Simulation summary

We ran HSE06 on NaInSnF6 [P312, #149] (+0.5% equibiaxial strain in (0001)) and found that its out-of-plane strain normal to (0001) is -0.604 %. When KPS [P21/m, #11] is calculated with SevenNet-0 (machine-learned potential), the lowest optical-branch frequency at the BZ center (negative for an imaginary mode) is 58.02 cm⁻¹. When FrKCl2 [R-3m, #166] is calculated with HSE12, the calculated band gap Eg is 6.19 eV. When Li2AgPS4 [I-42m] is calculated with MACE-MPA-0 (machine-learned potential), the lowest optical-branch frequency at the BZ center (negative for an imaginary mode) is 49.10 cm⁻¹. When Ag2SnCdCl6 [R3] is calculated with r2SCAN, the hole conductivity effective mass (directional harmonic mean) is 1.502 m_0. We ran optB88-vdW on Ag3Al [Pmm2, #25] and found that its volume is 17.1 Å³/atom. When Au5Sn [R32] (at 15 GPa) is calculated with r2SCAN (remark: without LO-TO splitting), the top zone-centre optical mode is 170 cm⁻¹. We ran PBEsol on Nb2TaRh [P4/mmm, #123] (remark: without LO-TO splitting) and found that its top zone-centre optical mode is 226 cm⁻¹.